Calculated properties

Within transition-state theory on rev-vdW-DF2//r2SCAN+rVV10, trichloro(cyclopentadienyl)hafnium adsorbed on a full inhibitor layer of acetic acid (bound by AcOH + OH* → C2H3O2* + H2O; 6.7 per nm²) on amorphous HfO<sub>2</sub> with 6.7 OH/nm² (1.19 nm² surface unit cell) (remark: not checked against measurements; one patch of a glass that a learned potential made; with estimated vibrations) is found to have a Arrhenius activation energy of molecular desorption (250 °C) of 0.89 eV, a log10 of the rate constant of molecular desorption in s⁻¹ (150 °C) of 9.2, a log10 of the rate constant of molecular desorption in s⁻¹ (250 °C) of 11.2 and a log10 of the rate constant of molecular desorption in s⁻¹ (350 °C) of 12.6.
Tricarbonyl(cycloheptatriene)molybdenum adsorbed on a full inhibitor layer of ethanol (bound by EtOH → C2H5O* + ½ H2; 6.7 per nm²) on W(110) (clean surface) (1.48 nm² surface unit cell) was studied in transition-state theory on r2SCAN+rVV10 (remark: not checked against measurements; with estimated vibrations), where its Arrhenius activation energy of molecular desorption (250 °C) equals 0.51 eV, its log10 of the prefactor of molecular desorption in s⁻¹ (250 °C) equals 17.9, its log10 of the rate constant of molecular desorption in s⁻¹ (150 °C) equals 11.8 and its log10 of the rate constant of molecular desorption in s⁻¹ (250 °C) equals 13.0.
Within transition-state theory on rev-vdW-DF2//r2SCAN+rVV10, bis(N,N'-diisopropylacetamidinato)manganese adsorbed on methylated a-SiO<sub>2</sub> representing SiOCH, with surface densities of 2.8 nm⁻² for Si-CH<sub>3</sub> and 1.4 nm⁻² for OH (1.45 nm² surface unit cell) (remark: not checked against measurements; one patch of a glass that a learned potential made; the slab may have a lower form) is found to have a Arrhenius activation energy of molecular desorption (250 °C) of 0.95 eV, a log10 of the rate constant of molecular desorption in s⁻¹ (150 °C) of 8.8, a log10 of the rate constant of molecular desorption in s⁻¹ (250 °C) of 11.0 and a log10 of the rate constant of molecular desorption in s⁻¹ (350 °C) of 12.4.
Within transition-state theory on r2SCAN+rVV10, tricarbonyl(trimethylenemethane)ruthenium adsorbed on a full inhibitor layer of phenylphosphonic acid (bound by PhPO3H2 → PC6H6O3* + ½ H2; 1.9 per nm²), less one molecule per cell, on Ru(0001) (clean surface) (1.57 nm² surface unit cell) (remark: not checked against measurements; with estimated vibrations) is found to have a Arrhenius activation energy of molecular desorption (250 °C) of 3.97 eV, a log10 of the prefactor of molecular desorption in s⁻¹ (250 °C) of 18.2, a log10 of the rate constant of molecular desorption in s⁻¹ (150 °C) of -29.1, a log10 of the rate constant of molecular desorption in s⁻¹ (250 °C) of -20.0 and a log10 of the rate constant of molecular desorption in s⁻¹ (350 °C) of -13.9.
Mo(C6H6)2 adsorbed on H/O/TiN(111) with a full O layer on the next-layer N sites and an H:O ratio of 1:3, H sitting on O (0.93 nm² surface unit cell) was studied in transition-state theory on optB88-vdW//r2SCAN+rVV10 (remark: not checked against measurements; a structure isn't fully relaxed), where its Arrhenius activation energy of molecular desorption (250 °C) equals 0.98 eV, its log10 of the rate constant of molecular desorption in s⁻¹ (150 °C) equals 4.9, its log10 of the rate constant of molecular desorption in s⁻¹ (250 °C) equals 7.1, its log10 of the rate constant of molecular desorption in s⁻¹ (350 °C) equals 8.6 and its log10 of the rate constant of molecular desorption in s⁻¹ (450 °C) equals 9.7.
Within transition-state theory on ωB97M-V//r2SCAN+rVV10, H2 adsorbed on a-Al<sub>2</sub>O<sub>3</sub> at 7.2 OH nm⁻² with surface-bound O-Ru(C<sub>6</sub>H<sub>6</sub>)(chd·H)* from the Ru(C<sub>6</sub>H<sub>6</sub>)(chd) + O-H* step that moves H onto chd (1.11 nm² surface unit cell) (remark: not checked against measurements; one patch of a glass that a learned potential made; the slab has a lower form) is found to have a Arrhenius activation energy of molecular desorption (250 °C) of 0.04 eV, a log10 of the rate constant of molecular desorption in s⁻¹ (150 °C) of 12.6, a log10 of the rate constant of molecular desorption in s⁻¹ (250 °C) of 12.7, a log10 of the rate constant of molecular desorption in s⁻¹ (350 °C) of 12.8 and a log10 of the rate constant of molecular desorption in s⁻¹ (450 °C) of 12.8.
Within transition-state theory on optB88-vdW//r2SCAN+rVV10, bis(cyclopentadienyl)ruthenium adsorbed on β-Si<sub>3</sub>N<sub>4</sub>(0001) with Cl and NH coverages of 6.0 and 6.0 nm⁻² (1.50 nm² surface unit cell) (remark: not checked against measurements) is found to have a Arrhenius activation energy of molecular desorption (250 °C) of 0.45 eV, a log10 of the rate constant of molecular desorption in s⁻¹ (150 °C) of 10.8, a log10 of the rate constant of molecular desorption in s⁻¹ (250 °C) of 11.9, a log10 of the rate constant of molecular desorption in s⁻¹ (350 °C) of 12.5 and a log10 of the rate constant of molecular desorption in s⁻¹ (450 °C) of 13.0.
Tricarbonyl(trimethylenemethane)ruthenium adsorbed on a full inhibitor layer of butyl(dimethylamino)dimethylsilane (bound by SiMe2(nBu)(NMe2) → SiC8H20N* + ½ H2; 1.3 per nm²), less one molecule per cell, on Cu(111) (clean surface) (1.48 nm² surface unit cell) was studied in transition-state theory on r2SCAN+rVV10 (remark: not checked against measurements; with estimated vibrations), where its Arrhenius activation energy of molecular desorption (250 °C) equals 1.19 eV, its log10 of the prefactor of molecular desorption in s⁻¹ (250 °C) equals 18.1, its log10 of the rate constant of molecular desorption in s⁻¹ (150 °C) equals 3.8, its log10 of the rate constant of molecular desorption in s⁻¹ (250 °C) equals 6.6 and its log10 of the rate constant of molecular desorption in s⁻¹ (350 °C) equals 8.4.
Within transition-state theory on rev-vdW-DF2//r2SCAN+rVV10, MoF6 adsorbed on a full inhibitor layer of butanal (bound by butanal → C4H7O* + ½ H2; 5.9 per nm²), less one molecule per cell, on Mo(110) (clean surface) (1.54 nm² surface unit cell) (remark: not checked against measurements; it binds more strongly between the inhibitors; the adsorbed precursor is ionized, so this holds only at about one per cell; with estimated vibrations) is found to have a Arrhenius activation energy of molecular desorption (400 °C) of 1.27 eV, a log10 of the rate constant of molecular desorption in s⁻¹ (250 °C) of 3.1, a log10 of the rate constant of molecular desorption in s⁻¹ (400 °C) of 5.8 and a log10 of the rate constant of molecular desorption in s⁻¹ (550 °C) of 7.5.